Calculated properties

At the vdW-DF level, Co₄HfZr in F4̄3m, cubic shows a volume of 14.1 Å³/atom.

At the EAM (force field) level, Pt2AgAu in P2/m (+1% biaxial strain in the (001) plane) shows a lowest optical phonon at the zone centre (negative if imaginary) of 52.34 cm⁻¹.

According to r²SCAN, Ba₃Mn₂O₅ in Immm, orthorhombic (on the lattice of Ba3Cu2O5) has a mean distance to the nearest neighbour of 2.179 Å and a mean distance from the Mn site to its 4 nearest neighbours of 1.986 Å.

According to r²SCAN, FK₂NbO₃ in I4mm, tetragonal (remark: without LO-TO splitting) has a top optical phonon of 793 cm-1.

At the EAM (force field) level, MgTi₅ in P6̄m2, hexagonal (at 15 GPa) shows a lowest optical phonon at the zone centre (negative if imaginary) of 67.01 cm⁻¹.

According to HSE, Ge₂Nb₂Y in I4/mmm, tetragonal (on the lattice of YV2Ge2) has a density of states within about 0.2 eV of the Fermi level of 0.237 states/eV per atom.

At the r²SCAN level, In₂N₃Sc in P3̄m1, trigonal (-1.5% biaxial strain in the (0001) plane) shows an energy relative to the unstrained cell of 8.277 meV/atom and a mean in-plane stress, positive in tension of -6.999 GPa.

According to r²SCAN, AgMgO₆Se₂ in C2/m, monoclinic has a lattice constant a of 8.338 Å, a lattice constant b of 5.442 Å, a lattice constant c of 6.479 Å, a density of 4.374 g/cm³, a mean distance to the nearest neighbour of 1.768 Å and a β of the conventional cell of 94.12 °.

At the r²SCAN level, CaCu₂PSi in I4mm, tetragonal shows a resistivity from phonons at 300 K (in the basal plane) of 10.60 μΩ cm, a resistivity from phonons at 300 K (along c) of 11.10 μΩ cm, an electron-phonon coupling constant λ of 0.202 and an electrons' mean free path at 300 K of 17.88 nm.

At the r²SCAN level, LiO₈ in C2, monoclinic shows a density of states within about 0.2 eV of the Fermi level of 0.289 states/eV per atom.

At the r2SCAN+D3(BJ) level, Ca3MgO4 in Cmmm shows a lowest optical phonon at the zone centre (negative if imaginary) of 146.0 cm⁻¹, a mean electronic relative permittivity of 3.480 and a long-wavelength refractive index (mean over directions) of 1.866.

According to GGA-PBEsol, GaZn₃ in R3̄m, rhombohedral has a theoretical band gap of 0.00 eV.